Calculated properties

With GGA-PBEsol, we obtain for Ru2Ir2CuAl3 [R-3m] a lowest optical-branch frequency at the BZ center (negative for an imaginary mode) of 120.7 cm⁻¹.

With r²SCAN, we obtain for GaAlGe$_4$Sb$_2$ [I$\bar{4}$] an isotropic aggregate V$_S$ of 2.792 km s⁻¹ and a θ$_D$^el of 309.8 K.

With GGA-PBEsol, we obtain for CdAs$_2$(001) [P2$_1$/c] (8.2 Å slab) an E$_{vac}$ − E$_{VBM}$ of 4.62 eV.

Calculations on LaH$_2$I [P$\bar{3}$m1] with r2SCAN+D3(BJ) yield an E$_f$ of -1.22 eV/atom.

Calculations on Ti$_2$Zr$_2$Ca$_2$SrBaO$_{12}$ [R3m] with GGA-PBEsol (remark: doubtful: the cell and its end members may not have kept one structure) yield an enthalpy of mixing ΔH$_{mix}$ from the R3m end members BaSr$_3$Zr$_2$Ti$_2$O$_{12}$ and BaCa$_3$Zr$_2$Ti$_2$O$_{12}$ of 2.358 meV atom⁻¹.

With HSE, we obtain for Te substituting for Cu in stannite Cu2ZnGeS4 [I-42m] (1 in 8) a theoretical largest eigenvalue gap in the neighborhood of the Fermi level of 0.406 eV and a theoretical energy separation between the highest filled and lowest empty states of 0.000 eV. When undoped Cu2ZnGeS4 (stannite, I-42m) is measured, the band gap is 2.25 eV (300 K, direct).

With N12, we obtain for a neutral Si vacancy (site 5 of 5) in Sn2Si5CGe6 [P1] (28-atom cell, from the pure elements) (remark: doubtful: it includes the strain energy of another functional's geometry) an energy of formation of 0.80 eV.

Calculations on Ni$_2$Pt$_6$Nb [C2/m] with r²SCAN yield a density of states within about 0.2 eV of the Fermi energy of 0.922 states/eV per atom.

Calculations on InTl$_4$Br$_5$(110) [I4/m] (22.0 Å slab) with GGA-PBEsol yield an E$_{surf}$ of 0.10 J/m^2.

Calculations on a neutral Zn interstitial in LaZnF5 [C2/c] (28-atom cell, from the pure elements) with HSE yield an energy of formation of 2.26 eV.

Calculations on Sr substituting for Ba in Ba2ZrFeO6 [Fm-3m] (1 in 6) with HSE (remark: doubtful: the run may have ended in a false, metastable or unconverged electronic or spin state) yield a net μ$_{spin}$ per cell of 6 μ_B and a largest on-site spin moment of 1.953 μ_B.

Calculations on Zn substituting for Cd (site 1 of 2) in MgCd3Te4 [Amm2] (1 in 12) with HSE yield a substitution energy E$_{sub}$ of 0.01 eV.

Calculations on a neutral Cu vacancy in TiRhCu2 [P4/mmm] (32-atom cell) with r²SCAN yield a density of states within about 0.4 eV of the Fermi energy of 0.825 states/eV per atom.

With PBEsol+D3(BJ), we obtain for $\mathrm{Pb_{As}}$ (site 2 of 2) in Cs$_2$As$_3$ [Fmmm] (1/18 substitution) (remark: doubtful: it includes the strain energy of another functional's geometry) a substitution energy E$_{sub}$ of 0.96 eV.

Calculations on Rb$_2$Se$_5$ [C2/m] with revTPSS yield a theoretical minimum direct energy gap of 1.236 eV.

With PET-MAD-S 1.6 (machine-learned potential), we obtain for CdMgSeTe [R3m] an elastic modulus C$_{44}$ of 14.09 GPa, a Poisson's ratio (Voigt–Reuss–Hill average) of 0.337, a polycrystalline P-wave velocity of 3.684 km s⁻¹, an isotropic aggregate V$_S$ of 1.827 km s⁻¹ and a θ$_D$^el of 194.8 K.